Crystal; Symmetry; Theory; Resistivity at 300 K [μΩ cm]
Ta3W2Ti; P4/mmm; GGA-PBEsol; 23.8